compound  functional  remark  result
single adsorbed tantalum atom on (100)-oriented copper strained 1.5% in biaxial tension  r2SCAN+rVV10  not checked against measurements; functionals disagree on its spin  Ea for hopping along the fast-diffusion direction 0.721 eV; Ea for exchange with a surface atom 0.402 eV
a single Al adatom on Ru(0001) under 1.5% of biaxial tension  PBEsol  not checked against measurements  Ea for hopping along the fast-diffusion direction 0.204 eV